DFT results

With PBEsol+D3(BJ), we obtain for the (11-20) surface of K4SeTe (space group R-3m) (11.1 Å film) an ionization potential (IP) of 3.77 eV.
With PBEsol, we obtain for the (010) α-F2Pb surface (9.6 Å film) an ionization potential (IP) of 6.09 eV.
Calculations on an atomically thin sheet of 2H-S2Sn (space group P-3m1, trigonal) (3 layers) with PBE0@PBE yield an ionization potential (IP) of 7.62 eV. Experimentally, S2Sn (P-3m1) has an ionisation energy of 6.44 eV (single crystal, 300 K, slight surface contamination, possible band bending, XPS).
With PBE, we obtain for a (100)-oriented surface of matlockite (ClFPb) (8.1 Å film) an ionization potential (IP) of 6.89 eV.
Calculations on a sheet of 3R-MoSe2 (space group R3m) (5 layers) with PW91 (remark: doubtful) yield an ionization potential (IP) of 4.75 eV.
With PBEsol, we obtain for the (001) orthorhombic InS surface (5.9 Å film) an ionization potential (IP) of 5.49 eV.
With PBEsol, we obtain for the (11-20) surface of TlGaPAs (space group P3m1) (4.1 Å film) an ionization potential (IP) of 5.44 eV.
With LDA, we obtain for the (010) Cd2STe2Zn surface (space group Cm, monoclinic) (4.4 Å film) an ionization potential (IP) of 5.83 eV.
Calculations on the (100) alpha-O2Pb surface (space group Pbcn, orthorhombic) (10.1 Å film) with PBE yield an ionization potential (IP) of 7.72 eV.
Calculations on the (110) B3 MgSe surface (8.4 Å film) with HSE06@PBE yield an ionization potential (IP) of 6.87 eV.
With PBE, we obtain for the (010) ordered Ga1.5Al1.5As1.5Sb0.5Bi surface (space group Cm, monoclinic) (6.4 Å film) an ionization potential (IP) of 4.77 eV.
With PBE, we obtain for the (100) ordered In0.4Al0.6P surface (space group Imm2, orthorhombic) (4.0 Å film) an ionization potential (IP) of 5.79 eV.
Calculations on an atomically thin sheet of BiInSe2Te (space group R3m, rhombohedral) (3 layers) with PBE+D3(BJ) (remark: doubtful) yield an ionization potential (IP) of 5.33 eV.
With PBE, we obtain for the (010) ordered Cd0.5Zn0.5O surface (space group Pmc21, orthorhombic) (18.2 Å film) an ionization potential (IP) of 5.50 eV.
Calculations on the (010) Ge3Si2Sn surface (space group Imm2, orthorhombic) (12.0 Å film, hydrogen-capped) with SCAN yield an ionization potential (IP) of 4.27 eV.
Calculations on the (10-10) GaInS3 surface (space group R32, rhombohedral) (5.5 Å film) with vdW-DF-cx yield an ionization potential (IP) of 6.27 eV.
Calculations on an atomically thin sheet of ordered GaTe0.125Se0.375S0.5 with WC (remark: doubtful) yield an ionization potential (IP) of 5.86 eV.
With r2SCAN, we obtain for a film with its surfaces parallel to the (110) planes of CdO (about 9 Å thick, with Mg for the outermost Cd) an ionization potential (IP) of 5.61 eV.
Calculations on the (11-20) O6PbSb2 surface (space group P-31m, trigonal) (10.8 Å film) with WC yield an ionization potential (IP) of 7.03 eV.
With HSE06@PBE, we obtain for the (010) surface of Ga3PAs2 (space group Imm2) (11.8 Å film) an ionization potential (IP) of 5.37 eV.
Calculations on the (010) SSb2Te2 surface (space group C2/m, monoclinic) (8.3 Å film) with HSE06 (remark: doubtful: the cells may differ in a second way, such as a distortion that only some of them made, so their differences needn't come from the stated change) yield an ionization potential (IP) of 5.39 eV.
With HSE06@PBE, we obtain for a sheet of Ge2Sb2Se5 (space group P-3m1) (1 layer) an ionization potential (IP) of 5.39 eV.
With HSE06@PBE, we obtain for the (010) ordered Si0.5Sn0.5 surface (space group Amm2, orthorhombic) (16.9 Å film, hydrogen-capped) an ionization potential (IP) of 4.77 eV.
With PBE, we obtain for the (11-20) Ba2OS surface (space group P3m1, trigonal) (4.6 Å film) an ionization potential (IP) of 3.78 eV.